Computed values

formula & space group & case & theory & ionization potential [eV] \\
\hline
BaC$_2$O$_4$ & P$\bar{1}$ & (1 0 0)-oriented surface, Ba-terminated, with 2 O beneath, from the bulk band edges & DFT-HSE06 & 6.53 \\
tetragonal spinel Cr$_2$CuO$_4$ & - & (1 0 1)-oriented surface, Cr-terminated, with Cu beneath, from the bulk band edges & DFT-HSE06 & 3.27 \\